formula & symmetry & method & remark & result \\
\hline
YIn$_5$O$_9$ & Cm & SevenNet-l3i5 (machine-learned potential) & - & highest Γ-point phonon frequency of the simulation cell 597.5 1/cm \\
CdZn$_4$SeS$_3$Te & C2 & SevenNet-l3i5 (machine-learned potential) & - & highest Γ-point phonon frequency of the simulation cell 284.6 1/cm; ΔE$_{mix}$ vs. Imm2 CdZn$_4$Se$_4$Te and Imm2 CdZn$_4$S$_4$Te 5.208 meV atom⁻¹ \\
SrZn$_4$O$_5$ & C2/m & MACE-MPA-0 (machine-learned potential) & - & highest Γ-point phonon frequency of the simulation cell 518.7 1/cm \\
Lu$_{12}$AsPS$_8$ & Amm2 & PET-OMAD-S (machine-learned potential) & - & highest Γ-point phonon frequency of the simulation cell 326.1 1/cm \\
KAlSeTe & I2$_1$2$_1$2$_1$ & PET-OMAD-S (machine-learned potential) & - & highest Γ-point phonon frequency of the simulation cell 367.1 1/cm \\
PbCd$_3$Se$_2$TeS & Fmm2 & PET-OMat-S (machine-learned potential) & - & highest Γ-point phonon frequency of the simulation cell 245.8 1/cm \\
NbPtCu2Ni2 & Imm2 & SevenNet-0 (machine-learned potential) & - & highest Γ-point phonon frequency of the simulation cell 361.0 1/cm; ΔE$_{mix}$ vs. F$\bar{4}$3m NbPtCu$_4$ and F$\bar{4}$3m NbPtNi$_4$ -29.27 meV atom⁻¹ \\
Sc$_4$ZrTi$_6$Mn$_5$P$_8$ & Cmm2 & SevenNet-l3i5 (machine-learned potential) & - & highest Γ-point phonon frequency of the simulation cell 403.8 1/cm; ΔE$_{mix}$ vs. Pmm2 Sc$_2$Zr$_3$Ti$_3$P$_4$ and Pmm2 Sc$_2$Ti$_3$Mn$_3$P$_4$ -23.04 meV atom⁻¹ \\
LaY$_3$Po$_4$ & Pm$\bar{3}$m & PET-MAD-S 1.6 (machine-learned potential) & - & highest Γ-point phonon frequency of the simulation cell 142.1 1/cm \\
InGa$_2$YSc$_2$N$_6$ & Amm2 & PET-OMat-S (machine-learned potential) & - & highest Γ-point phonon frequency of the simulation cell 709.2 1/cm \\
Ba$_3$SiS$_5$ & P$\bar{4}$3m & PBEsol+D4 & - & highest Γ-point phonon frequency of the simulation cell 512.3 1/cm; Poisson's ratio from the Hill-averaged bulk and shear moduli 0.345; longitudinal sound velocity v$_l$ (polycrystalline) 4.253 km/s; aggregate shear-wave velocity V$_S$ 2.069 km/s; θ$_D$ from the mean sound velocity 223.3 K \\
Ga3AlInSb5 & Cm & PBEsol & - & highest Γ-point phonon frequency of the simulation cell 312.9 1/cm; median photon energy hν for optical transitions 2.846 eV; ΔE$_{mix}$ vs. Imm2 InAl$_4$Sb$_5$ and Imm2 InGa$_4$Sb$_5$ 2.460 meV atom⁻¹ \\
La4NiPt3Sn2 & Cm & MACE-MPA-0 (machine-learned potential) & - & highest Γ-point phonon frequency of the simulation cell 142.6 1/cm; ΔE$_{mix}$ vs. Cmmm La$_2$Ni$_2$Sn and Cmmm La$_2$Pt$_2$Sn -6.442 meV atom⁻¹ \\
SnSiO$_4$ & I4$_1$md & SevenNet-l3i5 (machine-learned potential) & - & highest Γ-point phonon frequency of the simulation cell 839.3 1/cm \\
Ta$_2$NbRu$_3$GeSi$_2$ & Amm2 & PET-MAD-S 1.6 (machine-learned potential) & - & highest Γ-point phonon frequency of the simulation cell 402.1 1/cm \\
PdPt$_3$Cu$_4$ & Im$\bar{3}$m & PET-OMAD-S (machine-learned potential) & - & highest Γ-point phonon frequency of the simulation cell 239.7 1/cm; ΔE$_{mix}$ vs. Pm$\bar{3}$m PdCu and Pm$\bar{3}$m PtCu -11.05 meV atom⁻¹ \\
Ba$_2$UMnS$_4$O$_2$ & I4/mmm & PET-OMat-S (machine-learned potential) & - & highest Γ-point phonon frequency of the simulation cell 721.9 1/cm \\
Zr$_2$O$_2$TeS & Imma & MACE-MPA-0+D3(BJ) (machine-learned potential) & - & highest Γ-point phonon frequency of the simulation cell 610.6 1/cm \\
Br2Cs2F2I2Ru & No. 69 & SevenNet-0 (machine-learned potential) & doubtful: it relaxed to a cell whose proportions differ from the given one's by over 8% & highest Γ-point phonon frequency of the simulation cell 519.7 1/cm; ΔE$_{mix}$ vs. I4/mmm Cs$_2$RuF$_2$Br$_4$ and I4/mmm Cs$_2$RuF$_2$I$_4$ -5.240 meV atom⁻¹ \\
Mg$_2$Al$_3$GaO$_8$ & Cm & PBEsol & - & highest Γ-point phonon frequency of the simulation cell 741.8 1/cm; ΔE$_{mix}$ vs. R3m MgAl$_2$O$_4$ and R3m MgGa$_2$O$_4$ 13.81 meV atom⁻¹; hole effective mass m$_h$* harmonically averaged over directions 2.291 m_0 \\
ThPbBr$_6$ & P$\bar{3}$1c & PBEsol & - & highest Γ-point phonon frequency of the simulation cell 206.6 1/cm; hole effective mass m$_h$* harmonically averaged over directions 0.607 m_0 \\
CrW$_7$B$_8$ & C2 & SevenNet-0 (machine-learned potential) & - & highest Γ-point phonon frequency of the simulation cell 550.7 1/cm; ΔE$_{mix}$ vs. I41/amd CrB and I41/amd WB 7.658 meV atom⁻¹ \\
Ag$_3$Pd$_3$InSb & Imm2 & PET-OMAD-S (machine-learned potential) & - & highest Γ-point phonon frequency of the simulation cell 171.8 1/cm \\
Sn3SiO8 & P-4m2 & MACE-MPA-0 (machine-learned potential) & - & highest Γ-point phonon frequency of the simulation cell 995.0 1/cm \\